When Hf₀.₅Zr₀.₅O₂:Si (Pca2₁, Si on 6.25% of cation sites) (stress-free, one quasi-random Hf15Zr15Si2O64 cell) is calculated with r²SCAN+rVV10, the ECN(Si) is 4.9, the average bond distance of Si to its bonded neighbors is 1.739 Å, the ECN(Hf) is 6.3, the average bond distance of Hf to its bonded neighbors is 2.115 Å, the ECN(Zr) is 6.5 and the average bond distance of Zr to its bonded neighbors is 2.133 Å.
When a vacancy of O next to a vacancy of O in α-Al2O3 (R-3c) (charge -1, spin 1/2, about Ci symmetry, nucleus: Al with 5 O at 1.88 to 1.98 Å, 2.86 Å from the atom with the most spin, mean of 2 alike) is calculated with r²SCAN on HSE06 geometries (remark: the sign means little, as η is near 1), the ²⁷Al quadrupolar coupling constant is -3.74 MHz.
We ran a collision-limit estimate on PBE0-D3(BJ) with Lindemann falloff on the gas-phase reaction Al(N(CH3)2)2(EtCp) → Al(cyclo[C(CH2)CHCHCHCH])(N(CH3)2)2 + CH3 (remark: not checked against measurements) and found that its upper bound on the rate constant as log10(k/s⁻¹), 300 °C, 100 Pa N₂ is -8.7.
We ran r²SCAN-D4/SMD//B3LYP-D4 with no outer waters on the aqueous equilibrium [Ca(H2O)9]²⁺ + C2O4²⁻ ⇌ [Ca(C2O4)(H2O)6] + 3 H2O (ligand, in any protonation state: oxalate) (remark: the same calculation in ωB97M-V/SMD missed its lab check; the method's mean absolute error on like measurements is 8.8 log units) and found that its log stability constant (log₁₀ K) at 25 °C is 12.0.
When random substitution of vanadium by silicon in hexagonal VSi₂ (P6₂22) (12.2 per 100 lattice sites, or 37% of the V sites) is calculated with DFT-PBEsol (remark: the lattice partly rebuilt itself on relaxing; not fully relaxed), the density of states at the Fermi level is 0.44 states/(eV atom).
We ran DFT-HSE06 on nitrogen vacancy near the interface of silicon (001) with Si₃N₄ (3.2 Å into the amorphous Si3N4 from interface 1, at a site bonded to 3 Si) (remark: one site in one model; shallow levels aren't counted; the defect moves or rebonds away from this site) and found that its preferred charge state for a Fermi level at the Si valence-band edge is 1 e and its most stable charge state for a Fermi level at the Si conduction-band edge is -1 e.
When the gas-phase dissociative ionization e⁻ + Sn(iPr)(NMe2) → Sn(iPr)⁺ + NMe2 + 2 e⁻ is calculated with PBE0-D3(BJ)//ωB97X-D3(BJ) (remark: not checked against measurements), the thermochemical onset at 0 K is 9.18 eV.
When SiI_ads → I_ads + Si_ads on Si-precovered Mo(110), with 16.9 × 10^14 Si atoms/cm² already on the surface (1.12 nm² cell) is calculated with harmonic transition-state theory on RPBE//rev-vdW-DF2 (remark: the barrier may be too high, as the path starts above the reactants' lowest state; the saddle has no imaginary mode on a rigid slab), the lg(k_rev/s⁻¹) at 300 °C, site-normalised, unit coverages is 9.4.
We ran HISS on a near-interface Si dangling bond (three Si–C back bonds) in model 3 of polar-face 4H-SiC/SiO₂ after H addition (0.7 Å into the 4H-SiC from interface 1, the Si face, (0001), of 4H-SiC against SiO2) (remark: one site in one model; shallow levels aren't counted; a lower structure may be missing) and found that its charge state stable throughout the bandgap of 4H-SiC is 0.00 e.
When the gas-phase reaction V(NtBu)(OH)3 → V(NtBu)(OH)2 + OH is calculated with r²SCAN-D4//PBE0-D3(BJ) (remark: not checked against measurements), the DH_298 (bond dissociation enthalpy) is 416.6 kJ mol⁻¹.
We ran r²SCAN+rVV10 on bis(ethylbenzene)molybdenum adsorbed on a full inhibitor layer of trimethoxy(propyl)silane (bound by Si(nPr)(OMe)3 → SiC5H13O2* + CH3O*; 1.7 per nm²), less one molecule per cell, on bare TiN(100) (1.78 nm² cell) (remark: not checked against measurements; its electronic state is in doubt) and found that its molecular adsorption energy (negative if bound) is -0.99 eV.
When breakdown of RhCl(CO) already adsorbed on rhodium (111) into RhCl* and CO* is calculated with harmonic transition-state theory on r²SCAN+rVV10//rev-vdW-DF2 (remark: the same calculation in rev-vdW-DF2 missed its lab check on barriers; an earlier saddle may be higher; the slab's lower magnetic state isn't used), the log10 of the forward rate coefficient in s⁻¹ at 200 °C is 7.3, the log10 of the forward rate coefficient in s⁻¹ at 300 °C is 8.3, the log10 of the forward rate coefficient in s⁻¹ at 400 °C is 8.9 and the lg(k_rev/s⁻¹) at 300 °C, site-normalised, unit coverages is 12.4.
We ran DFT-r2SCAN on an O atom (bonded to 2 In, 1 Ga and 1 Zn; 3.19 Å from the defect) at an O vacancy holding one H (charge +1; as H on metal; the missing O was bonded to 1 In and 2 Ga; nearest metals Ga at 2.0 Å, In at 2.0 Å, Ga at 2.4 Å, Ga at 3.5 Å and Zn at 3.5 Å) in amorphous mixed oxide of indium, gallium and zinc in the atomic proportions 2:3:1 (remark: such values missed their lab check; a learned potential made the glass) and found that its ¹⁷O NMR quadrupolar coupling parameter C_Q is -2.88 MHz and its η_Q is 0.36.
We ran HSE06 on r²SCAN geometries on an O atom (bonded to 1 In, 2 Ga and 1 Zn; 2.71 Å from the defect) at an O vacancy holding one H (charge -1; as H on metal; the missing O was bonded to 1 In, 1 Ga and 1 Zn; nearest metals In at 1.7 Å, Ga at 1.8 Å, Zn at 2.1 Å, Zn at 2.8 Å and Ga at 3.1 Å) in amorphous InGaZnO4 (cooled at 3 K/ps) (remark: such values missed their lab check; a learned potential made the glass; metals trap two of the electrons, and in HSE06 such forms are almost never as stable as charge +1) and found that its ¹⁷O NMR quadrupolar coupling parameter C_Q is -4.98 MHz.
We ran r²SCAN+rVV10 on wurtzite ZnO with Li on 4.17% of the cation sites and In on 4.17% of the cation sites (stress-free, one quasi-random Zn44Li2In2O48 cell, uniform polarization reversal through the layered hexagonal structure) and found that its V/N_cation at the transition state is 22.59 Å^3, its axial ratio c/a at the transition state is 1.302 and its computed bandgap (at the transition state) is 1.24 eV.
When an O vacancy (charge +1; the missing O was bonded to 3 Ga; nearest metals Ga at 1.2 Å, Ga at 1.8 Å, Ga at 3.3 Å, Ga at 3.6 Å and Ga at 3.6 Å) in amorphous In-Ga oxide (In:Ga = 1:5) is calculated with DFT-HSE06 (remark: not checked against measurements; a learned potential made the glass), the energy of charge state q minus the mean energy of states q−1 and q+1 (q is never stable when positive) is 0.56 eV.